Calculated properties

amorphous Ta77Ga18Nb5 oxide
functional: DFT-r2SCAN
remark: a learned potential made the glass
total dielectric constant (electronic + ionic): 15.601

glassy B15Fe64Ni21
functional: DFT-r2SCAN
remark: a learned potential made the glass
density: 7.669 g/cm3
mean coordination: 12.228
avg. bond length: 2.480 Å
ΔEf: 0.029 eV atom⁻¹

Ti0.78Ba0.22O1.78 glass
functional: DFT-r2SCAN
remark: a learned potential made the glass
total dielectric constant (electronic + ionic): 23.041

amorphous Si-Ti-O (cation ratio Si:Ti = 95:5)
functional: DFT-r2SCAN
remark: a learned potential made the glass
total dielectric constant (electronic + ionic): 3.983

Si0.66Zr0.19La0.15OxNy glass (N/(N+O) = 0.35)
functional: r²SCAN+rVV10
remark: a learned potential made the glass
harmonic heat capacity at 100 K: 0.187 kJ/(kg K)
harmonic heat capacity at 150 K: 0.293 kJ/(kg K)
harmonic heat capacity at 200 K: 0.383 kJ/(kg K)
harmonic heat capacity at 250 K: 0.457 kJ/(kg K)
harmonic heat capacity at 300 K: 0.517 kJ/(kg K)
harmonic heat capacity at 400 K: 0.604 kJ/(kg K)

Al0.5Ba0.24Hf0.18La0.08OxNy glass (N/(N+O) = 0.22)
functional: r²SCAN+rVV10
remark: a learned potential made the glass
average Born effective charge of Al: 2.56 e
average Born effective charge of Ba: 2.71 e
average Born effective charge of Hf: 4.17 e
average Born effective charge of La: 3.95 e
average Born effective charge of N: -2.55 e
average Born effective charge of O: -2.17 e

Ge20S16Se64 glass
functional: DFT-r2SCAN
remark: a learned potential made the glass
total dielectric constant (electronic + ionic): 6.937

B35C56N9 glass (density 2.720 g/cm³)
functional: r²SCAN+rVV10
remark: a learned potential made the glass
harmonic heat capacity at 500 K: 1.39 kJ/(kg K)
harmonic heat capacity at 600 K: 1.55 kJ/(kg K)

Si0.81P0.19O2.095 glass
functional: r²SCAN with HSE06's shift
remark: a learned potential made the glass
calculated Tauc optical gap: 7.910 eV
n (λ = 633 nm): 1.481

Si–N glass (42.9 at.% Si and 57.1 at.% N), nitrogen-site iodine
functional: DFT-HSE06
remark: this method missed its lab check in oxides; a learned potential made the glass; only 2 of 6 sites gave a value
spread (1σ) across sites of the vertical defect level above Ev for charge +1 to +2: 0.14 eV
spread (1σ) across sites of the vertical defect level above Ev for charge +1 to 0: 0.01 eV

Al0.83Hf0.17OxNy glass (N/(N+O) = 0.28)
functional: r²SCAN+rVV10
remark: a learned potential made the glass
harmonic heat capacity at 500 K: 0.675 kJ/(kg K)
harmonic heat capacity at 600 K: 0.709 kJ/(kg K)

amorphous Sb18Ge17Te65
functional: DFT-HSE06
remark: a learned potential made the glass
calculated band gap excluding tail states: 1.269 eV